Y<sub>4</sub>PdAl [F-43m] by r²SCAN → average Bader volume of Y 21.5 Å³, average Bader volume of Pd 35.3 Å³, average Bader volume of Al 34.3 Å³
Sr<sub>3</sub>PtAg [Cmmm] by r²SCAN → ⟨q<sub>Bader</sub>⟩(Sr) 1.23 e, ⟨q<sub>Bader</sub>⟩(Pt) -2.12 e, ⟨q<sub>Bader</sub>⟩(Ag) -1.55 e